Computed values

compound & space group & case & functional & remark & result \\
\hline
cubic BN (boron nitride) & F-43m & Cu_i center, charge -1, no free-carrier scattering, 1e20 defects/cm³ & r2SCAN + T-matrix and Boltzmann transport & this method missed its lab check on dopants that give free carriers; the defect's scattering is probably a little low & ⟨τph-def⁻¹⟩ at 3 THz 1.5 ns⁻¹; ⟨τph-def⁻¹⟩ at 4 THz 8.3 ns⁻¹; ⟨τph-def⁻¹⟩ at 6 THz 410 ns⁻¹; ⟨τph-def⁻¹⟩ at 8 THz 190 ns⁻¹; ⟨τph-def⁻¹⟩ at 12 THz 200 ns⁻¹; ⟨τph-def⁻¹⟩ at 16 THz 190 ns⁻¹ \\
wurtzite AlN & P63mc & interstitial B, charge +3, no free-carrier scattering, 1e20 defects/cm³ & r2SCAN + T-matrix and Boltzmann transport & this method missed its lab check on dopants that give free carriers; the defect's scattering is probably a little low & ⟨τph-def⁻¹⟩ at 2 THz 0.69 ns⁻¹; ⟨τph-def⁻¹⟩ at 3 THz 4.7 ns⁻¹; ⟨τph-def⁻¹⟩ at 4 THz 25 ns⁻¹; ⟨τph-def⁻¹⟩ at 6 THz 200 ns⁻¹; ⟨τph-def⁻¹⟩ at 8 THz 190 ns⁻¹; ⟨τph-def⁻¹⟩ at 12 THz 210 ns⁻¹ \\
bixbyite In2O3 & Ia-3 & Ge on In's site, S6-symmetric In site, charge +1, no free-carrier scattering, 1e20 defects/cm³ & PBEsol (partly with r2SCAN force constants) + T-matrix and Boltzmann transport & the same calculation in r2SCAN missed its lab check on dopants that give free carriers; the defect's scattering is probably a little low & ⟨τph-def⁻¹⟩ at 0.5 THz 0.0085 ns⁻¹; ⟨τph-def⁻¹⟩ at 1 THz 0.13 ns⁻¹; ⟨τph-def⁻¹⟩ at 1.5 THz 0.68 ns⁻¹; ⟨τph-def⁻¹⟩ at 2 THz 2.4 ns⁻¹; ⟨τph-def⁻¹⟩ at 3 THz 20 ns⁻¹; ⟨τph-def⁻¹⟩ at 4 THz 41 ns⁻¹ \\
wurtzite gallium mononitride & - & Ir_Ga center, charge +2, no free-carrier scattering, 1e20 defects/cm³ & r2SCAN + T-matrix and Boltzmann transport & this method missed its lab check on dopants that give free carriers; the defect's scattering is probably a little low & ⟨τph-def⁻¹⟩ at 1 THz 0.23 ns⁻¹; ⟨τph-def⁻¹⟩ at 1.5 THz 1.9 ns⁻¹; ⟨τph-def⁻¹⟩ at 2 THz 16 ns⁻¹; ⟨τph-def⁻¹⟩ at 3 THz 180 ns⁻¹; ⟨τph-def⁻¹⟩ at 4 THz 48 ns⁻¹; ⟨τph-def⁻¹⟩ at 6 THz 62 ns⁻¹ \\
monoclinic HfO2 & P21/c & Li on Hf's site, charge -3, no free-carrier scattering, 1e20 defects/cm³ & HSE06 (partly with r2SCAN force constants) + T-matrix and Boltzmann transport & the same calculation in r2SCAN missed its lab check on dopants that give free carriers; the defect's scattering is probably a little low; the host's anharmonic force constants fit less well than usual; rough, as an atom is too loosely held to be harmonic & ⟨τph-def⁻¹⟩ at 1.5 THz 17 ns⁻¹; ⟨τph-def⁻¹⟩ at 2 THz 57 ns⁻¹; ⟨τph-def⁻¹⟩ at 3 THz 100 ns⁻¹; ⟨τph-def⁻¹⟩ at 4 THz 99 ns⁻¹; ⟨τph-def⁻¹⟩ at 6 THz 120 ns⁻¹; ⟨τph-def⁻¹⟩ at 8 THz 130 ns⁻¹ \\
α-aluminum(III) oxide & R-3c & Na_Al center, charge -2, no free-carrier scattering, 1e20 defects/cm³ & PBEsol (partly with r2SCAN force constants) + T-matrix and Boltzmann transport & the same calculation in r2SCAN missed its lab check on dopants that give free carriers; the defect's scattering is probably a little low & ⟨τph-def⁻¹⟩ at 2 THz 0.42 ns⁻¹; ⟨τph-def⁻¹⟩ at 3 THz 2.2 ns⁻¹; ⟨τph-def⁻¹⟩ at 4 THz 7.7 ns⁻¹; ⟨τph-def⁻¹⟩ at 6 THz 78 ns⁻¹; ⟨τph-def⁻¹⟩ at 8 THz 110 ns⁻¹; ⟨τph-def⁻¹⟩ at 12 THz 150 ns⁻¹ \\
4H-SiC & P63mc & Ti on C's site, 4H polytype, hexagonal (h) C site, charge +2, Ti relaxed off the site, like an interstitial beside a vacancy, no free-carrier scattering, 1e20 defects/cm³ & HSE06 (partly with r2SCAN force constants) + T-matrix and Boltzmann transport & the same calculation in r2SCAN missed its lab check on dopants that give free carriers; the defect's scattering is probably a little low; from a small supercell, whose images affect the defect strongly & ⟨τph-def⁻¹⟩ at 2 THz 0.57 ns⁻¹; ⟨τph-def⁻¹⟩ at 3 THz 4.0 ns⁻¹; ⟨τph-def⁻¹⟩ at 4 THz 28 ns⁻¹; ⟨τph-def⁻¹⟩ at 6 THz 120 ns⁻¹; ⟨τph-def⁻¹⟩ at 8 THz 240 ns⁻¹; ⟨τph-def⁻¹⟩ at 12 THz 210 ns⁻¹ \\
beta-trisilicon tetranitride & - & Zr_Si center, neutral, 1e20 defects/cm³ & r2SCAN + T-matrix and Boltzmann transport & this method missed its lab check; this method makes the pure crystal's conductivity far too high & ⟨τph-def⁻¹⟩ at 2 THz 3.6 ns⁻¹; ⟨τph-def⁻¹⟩ at 3 THz 84 ns⁻¹; ⟨τph-def⁻¹⟩ at 4 THz 350 ns⁻¹; ⟨τph-def⁻¹⟩ at 6 THz 150 ns⁻¹; ⟨τph-def⁻¹⟩ at 8 THz 160 ns⁻¹; ⟨τph-def⁻¹⟩ at 12 THz 130 ns⁻¹ \\
cubic boron monoarsenide & F-43m & Ge_B center, charge +1, no free-carrier scattering, 1e20 defects/cm³ & r2SCAN + T-matrix and Boltzmann transport & this method missed its lab check on dopants that give free carriers & ⟨τph-def⁻¹⟩ at 1.5 THz 0.23 ns⁻¹; ⟨τph-def⁻¹⟩ at 2 THz 0.91 ns⁻¹; ⟨τph-def⁻¹⟩ at 3 THz 14 ns⁻¹; ⟨τph-def⁻¹⟩ at 4 THz 130 ns⁻¹; ⟨τph-def⁻¹⟩ at 6 THz 48 ns⁻¹; ⟨τph-def⁻¹⟩ at 8 THz 21 ns⁻¹ \\
zinc-blende GeSi & - & Cu_i center, ordered model, charge +1, no free-carrier scattering, 1e20 defects/cm³ & HSE06 (partly with r2SCAN force constants) + T-matrix and Boltzmann transport & the same calculation in r2SCAN missed its lab check on dopants that give free carriers; the real, disordered material conducts heat much less well & ⟨τph-def⁻¹⟩ at 0.5 THz 0.012 ns⁻¹; ⟨τph-def⁻¹⟩ at 1 THz 0.38 ns⁻¹; ⟨τph-def⁻¹⟩ at 1.5 THz 9.9 ns⁻¹; ⟨τph-def⁻¹⟩ at 2 THz 230 ns⁻¹; ⟨τph-def⁻¹⟩ at 3 THz 54 ns⁻¹; ⟨τph-def⁻¹⟩ at 4 THz 49 ns⁻¹ \\
β-gallium sesquioxide & - & H_O center, threefold (two tetrahedral Ga neighbors) O site, charge +1, no free-carrier scattering, 1e20 defects/cm³ & HSE06 (partly with r2SCAN force constants) + T-matrix and Boltzmann transport & the same calculation in r2SCAN missed its lab check on dopants that give free carriers; the defect's scattering is probably a little low; the longest shear waves are probably too slow & ⟨τph-def⁻¹⟩ at 1 THz 0.18 ns⁻¹ \\
B1 magnesium monoxide & - & Be_Mg center, neutral, Be relaxed off the site, 1e20 defects/cm³ & HSE06 (partly with r2SCAN force constants) + T-matrix and Boltzmann transport & the same calculation in r2SCAN missed its lab check & ⟨τph-def⁻¹⟩ at 2 THz 0.51 ns⁻¹; ⟨τph-def⁻¹⟩ at 3 THz 2.5 ns⁻¹; ⟨τph-def⁻¹⟩ at 4 THz 8.1 ns⁻¹; ⟨τph-def⁻¹⟩ at 6 THz 72 ns⁻¹; ⟨τph-def⁻¹⟩ at 8 THz 100 ns⁻¹; ⟨τph-def⁻¹⟩ at 12 THz 130 ns⁻¹ \\
wurtzite beryllium monoxide & - & P_O center, charge -1, no free-carrier scattering, 1e20 defects/cm³ & PBEsol (partly with r2SCAN force constants) + T-matrix and Boltzmann transport & the same calculation in r2SCAN missed its lab check on dopants that give free carriers; the defect's scattering is probably a little low; the change in the bonds probably reaches beyond the atoms calculated & ⟨τph-def⁻¹⟩ at 3 THz 1.2 ns⁻¹; ⟨τph-def⁻¹⟩ at 4 THz 5.1 ns⁻¹; ⟨τph-def⁻¹⟩ at 6 THz 76 ns⁻¹; ⟨τph-def⁻¹⟩ at 8 THz 180 ns⁻¹; ⟨τph-def⁻¹⟩ at 12 THz 130 ns⁻¹; ⟨τph-def⁻¹⟩ at 16 THz 120 ns⁻¹ \\
rhombohedral ZnInGaO4 (IGZO) & R3m & In vacancy, ordered model, charge -3, no free-carrier scattering, 1e20 defects/cm³ & PBEsol (partly with r2SCAN force constants) + T-matrix and Boltzmann transport & the same calculation in r2SCAN missed its lab check on dopants that give free carriers; the defect's scattering is probably a little low; the real, disordered material conducts heat much less well; a lower structure may have been missed; this charge state may not be the stable one & ⟨τph-def⁻¹⟩ at 0.5 THz 0.23 ns⁻¹; ⟨τph-def⁻¹⟩ at 1 THz 3.1 ns⁻¹; ⟨τph-def⁻¹⟩ at 1.5 THz 14 ns⁻¹; ⟨τph-def⁻¹⟩ at 2 THz 33 ns⁻¹; ⟨τph-def⁻¹⟩ at 3 THz 120 ns⁻¹; ⟨τph-def⁻¹⟩ at 4 THz 120 ns⁻¹ \\
wurtzite ZnO & P63mc & Ge on Zn's site, charge +2, no free-carrier scattering, 1e20 defects/cm³ & PBEsol (partly with r2SCAN force constants) + T-matrix and Boltzmann transport & the same calculation in r2SCAN missed its lab check on dopants that give free carriers; the defect's scattering is probably a little low; the longest shear waves are probably too slow & ⟨τph-def⁻¹⟩ at 0.5 THz 0.016 ns⁻¹; ⟨τph-def⁻¹⟩ at 1 THz 0.27 ns⁻¹ \\
zinc-blende CdTe & F-43m & Zn on Cd's site, neutral, 1e20 defects/cm³ & PBEsol (partly with r2SCAN force constants) + T-matrix and Boltzmann transport & the same calculation in r2SCAN missed its lab check; a lower structure may have been missed; this charge state may not be the stable one & ⟨τph-def⁻¹⟩ at 0.5 THz 0.14 ns⁻¹; ⟨τph-def⁻¹⟩ at 1 THz 9.4 ns⁻¹; ⟨τph-def⁻¹⟩ at 1.5 THz 33 ns⁻¹ \\
diamond cubic elemental silicon & Fd-3m & Ni_i center, neutral, 1e20 defects/cm³ & r2SCAN + T-matrix and Boltzmann transport & this method missed its lab check; rough, as an atom is too loosely held to be harmonic & ⟨τph-def⁻¹⟩ at 1 THz 0.20 ns⁻¹; ⟨τph-def⁻¹⟩ at 1.5 THz 72 ns⁻¹; ⟨τph-def⁻¹⟩ at 2 THz 4.6 ns⁻¹; ⟨τph-def⁻¹⟩ at 3 THz 49 ns⁻¹; ⟨τph-def⁻¹⟩ at 4 THz 90 ns⁻¹; ⟨τph-def⁻¹⟩ at 6 THz 130 ns⁻¹ \\
zinc-blende aluminium arsenide & - & N_As center, neutral, 1e20 defects/cm³ & HSE06 (partly with r2SCAN force constants) + T-matrix and Boltzmann transport & the same calculation in r2SCAN missed its lab check & ⟨τph-def⁻¹⟩ at 0.5 THz 0.013 ns⁻¹; ⟨τph-def⁻¹⟩ at 1 THz 0.25 ns⁻¹; ⟨τph-def⁻¹⟩ at 1.5 THz 1.6 ns⁻¹; ⟨τph-def⁻¹⟩ at 2 THz 6.9 ns⁻¹; ⟨τph-def⁻¹⟩ at 3 THz 52 ns⁻¹; ⟨τph-def⁻¹⟩ at 4 THz 110 ns⁻¹ \\
zinc-blende gallium monoarsenide & - & C_Ga center, neutral, 1 unpaired electron, 1e20 defects/cm³ & PBEsol (partly with r2SCAN force constants) + T-matrix and Boltzmann transport & the same calculation in r2SCAN missed its lab check; leaves out scattering by the defect's spin or reorientation; the change in the bonds probably reaches beyond the atoms calculated; from a small supercell, whose images affect the defect strongly & ⟨τph-def⁻¹⟩ at 0.5 THz 0.032 ns⁻¹; ⟨τph-def⁻¹⟩ at 1 THz 0.59 ns⁻¹; ⟨τph-def⁻¹⟩ at 1.5 THz 5.1 ns⁻¹; ⟨τph-def⁻¹⟩ at 2 THz 27 ns⁻¹; ⟨τph-def⁻¹⟩ at 3 THz 67 ns⁻¹; ⟨τph-def⁻¹⟩ at 4 THz 11 ns⁻¹ \\
zinc-blende InAs & F-43m & interstitial Cu, charge +1, no free-carrier scattering, 1e20 defects/cm³ & HSE06 (partly with r2SCAN force constants) + T-matrix and Boltzmann transport & the same calculation in r2SCAN missed its lab check on dopants that give free carriers; the defect's scattering is probably a little low; rough, as an atom is too loosely held to be harmonic & ⟨τph-def⁻¹⟩ at 0.5 THz 8.3 ns⁻¹; ⟨τph-def⁻¹⟩ at 1 THz 2.3 ns⁻¹; ⟨τph-def⁻¹⟩ at 1.5 THz 37 ns⁻¹; ⟨τph-def⁻¹⟩ at 2 THz 37 ns⁻¹ \\